{"compound": "clean W(110)", "system": "trimethylaluminium adsorbed on a full inhibitor layer of bis(dimethylamino)dimethylsilane (bound by SiMe2(NMe2)2 → SiC4H12N* + C2H6N*; 1.3 per nm²), less one molecule per cell,, surface cell area 1.48 nm²", "method": "r2SCAN+rVV10", "closest Al···W contact, Al of the molecule to W of the surface [Å]": 2.74, "z(Al, precursor) − z(top heavy atom, undisturbed layer) [Å]": -1.3, "net charge of the adsorbed molecule by Bader charge analysis [e]": 0.03}